Calculated properties

## low-density a-InGaZnO$_4$ (ρ = 5.24 g/cm³), Ga atom (neighbours O at 1.82, 1.84, 1.87 and 1.88 Å; nearest metal Ga at 3.08 Å; 4.75 Å from the defect) at an O vacancy (charge +1; the missing O was bonded to 1 Ga and 2 Zn; nearest metals Ga at 1.9 Å, Zn at 2.3 Å, Zn at 2.3 Å, Zn at 3.1 Å and In at 3.7 Å)
LAK on r2SCAN geometries results
remark: a learned potential made the glass; this form is never the stable one in HSE06
s-orbital spin population in the atom's PAW sphere: 0.006 electrons
l = 1 projected spin population in the atom's PAW augmentation sphere: 0.006 electrons
d component of the site-projected spin magnetisation (PAW sphere): 0.001 electrons